First-principles data

Calculations on Zn in place of one Mo atom in the top plane of the Mo(111) surface with rev-vdW-DF2 yield a height h of Zn above the top atoms of the bare surface of 0.16 Å, an off-centre displacement of the zinc atom of 0.16 Å, a r(Zn–nearest Mo) of 2.63 Å, a q_Bader(Zn) of -0.15 e and a maximum host-atom displacement of 0.07 Å. With rev-vdW-DF2, we obtain for a substitutional Zn impurity at a lattice site 1.8 Å beneath the (100) surface of Rh a height h of Zn above the top atoms of the bare surface of -1.87 Å, an off-centre displacement of the zinc atom of 0.04 Å, a r(Zn–nearest Rh) of 2.65 Å, a q_Bader(Zn) of 0.49 e and a maximum host-atom displacement of 0.03 Å. Calculations on Zn-substituted Al3Ti(110) (Al-terminated, one Al → Zn, site depth 4.0 Å) with rev-vdW-DF2 yield a height h of Zn above the top atoms of the bare surface of -3.95 Å, an off-centre displacement of the zinc atom of 0.02 Å, a r(Zn–nearest Ti) of 2.71 Å, a r(Zn–nearest Al) of 2.84 Å, a q_Bader(Zn) of -0.69 e and a maximum host-atom displacement of 0.03 Å.